Computed values

crystal; case; theory; CBM depth below vacuum [eV]; observed
alpha-quartz O2Si; (0001) slab, slab thickness = 9.1 Å; DFT-PBE; 4.57; O2Si (amorphous): electron affinity 0.9 eV (300 K, approximate)